Calculated properties

Compound	System	Method	Remark	Mixing energy relative to isostructural Sb2S3 and Sb2Se3 sheets [meV per atom]
Sb2Se2S	2D sheet	r2SCAN+D4	doubtful: it includes the strain energy of another functional's geometry	5.358